Computed values

r2SCAN predicts that ordered Ga0.8Al0.2P [I-4m2] (at 3 GPa) has a (V − V0)/V0 of -3.117 %.
HSE06 predicts that Hf3NbC2Si2 [P3m1] has a DOS within ~0.4 eV of EF of 0.320 states/eV per atom.